Simulation summary

| formula | space group | system | theory | remark | result |
|---|---|---|---|---|---|
| tetragonal CaHfO<sub>6</sub>RuSr | I-4 | - | DFT (PBE) | doubtful: it includes the strain energy of another functional's geometry | energy of mixing from Sr2HfRuO6 and Ca2HfRuO6 in the I4/m structure 4.285 meV/atom |
| hexagonal S<sub>2</sub>SnTa | P6<sub>3</sub>/mmc | (11-20) facet, 4.9 Å film | r2SCAN+rVV10 | - | work function 4.52 eV |